First-principles data

[r²SCAN+SOC] Ti₄OTe₉I₄ (C2/c, no. 15): valence-band spin splitting Δv = 0.00 meV, coefficient α of the SOC-induced valence-band spin splitting = 0.00 eV Å, spin splitting of the conduction band = 0.00 meV, SOC-induced spin-splitting parameter α (conduction band) = 0.00 eV Å
[r²SCAN+SOC] In₂HfF₆ (P-3m1, no. 164): valence-band spin splitting Δv = 0.00 meV, coefficient α of the SOC-induced valence-band spin splitting = 0.00 eV Å, spin splitting of the conduction band = 0.00 meV, SOC-induced spin-splitting parameter α (conduction band) = 0.00 eV Å
[r²SCAN+SOC] Ba₃CaGe₂O₆ (P-3m1, no. 164): valence-band spin splitting Δv = 0.00 meV, coefficient α of the SOC-induced valence-band spin splitting = 0.00 eV Å, spin splitting of the conduction band = 0.00 meV, SOC-induced spin-splitting parameter α (conduction band) = 0.00 eV Å
[r²SCAN+SOC] Zn₄OF₆ (P4₂/nmc, no. 137): valence-band spin splitting Δv = 0.00 meV, coefficient α of the SOC-induced valence-band spin splitting = 0.00 eV Å, spin splitting of the conduction band = 0.00 meV, SOC-induced spin-splitting parameter α (conduction band) = 0.00 eV Å